Calculated properties

formula  symmetry  method  net magnetic moment μ [μB/atom]
CaSn3F12  P-1  r²SCAN  0.00